{"compound": "AlSr₂BaO", "space_group": "#47", "system": "neutral missing O atom, 30 atoms per supercell", "method": "TASK", "electronic density of states near the Fermi level (within about 0.4 eV) [states/eV per atom]": 0.694}